Formula  Theory  Length of the new hafnium–fluorine bond in the first reaction product [Å]  Mayer bond order of the new Hf-F bond in the first product  Hf Hirshfeld charge (first product) [e]  r(H–O) for the bond formed in the second product [Å]  BO_Mayer(H–O) of the new bond in product 2
gas-phase proton-transfer reaction Hf(CH3O)3F + HF → Hf(CH3O)2F2 + CH3OH  ωB97X-D3(BJ)  1.93  0.93  0.95  0.96  0.98